First-principles data

## Si(100)-(2×1):F with one F on each dimer atom, etch step (*Ge)2(*GeF)SiF + HF(g) → (*Ge)2SiF2 + *GeHF (HF breaking the Si-Ge dimer bond; Ge in place of three of the site's Si neighbours), 1.18 nm² surface cell
r2SCAN+rVV10 results
ZPE(TS) − ZPE(adsorbed state): -0.08 eV
zero-point contribution to the energy of the transition state above the separated reactants: 0.00 eV
ΔZPE_ads (before reaction): 0.08 eV
ZPE correction to the reaction energy (separated reactants → product): 0.03 eV

## low-quartz SiO<sub>2</sub> (0001) surface covered with geminal silanols at 9.7 OH groups per nm², etch step (*O)2Si(OH)2 + H2O(g) + H2O(g) → (*O)Si(OH)3 + *OH + H2O(g) (H2O breaking the Si-O back bond, with a second H2O as the proton's relay), 1.44 nm² surface cell
r2SCAN+rVV10 results
ΔE<sub>ZPE</sub>, adsorbed reactant to TS: 0.00 eV
zero-point energy difference, transition state minus isolated reactants: 0.23 eV
zero-point correction ΔE<sub>ZPE</sub> to the adsorption energy of the co-adsorbed reactant pair: 0.23 eV
ΔZPE of reaction (isolated reactants to isolated products): 0.08 eV

## H-covered Si(001)-(2×1) whose reaction site has one Ge atom directly underneath, reaction SiH4(g) + H* → SiH3* + H2(g) (exchange with a surface group; the molecule's Si atom gives one of its own H atoms to the leaving group, and takes the surface's) at a surface Si atom, 2.36 nm² surface cell
r2SCAN+rVV10 results
change in activation energy on including ZPE, with the adsorbed state as the initial state: -0.13 eV
zero-point vibrational contribution to the energy of the activated complex, relative to the separated reactants: -0.09 eV
zero-point vibrational energy (ZPVE) correction to the adsorption energy of the reactant before it reacts: 0.04 eV
ΔZPE of reaction (separated reactants → separated products): -0.10 eV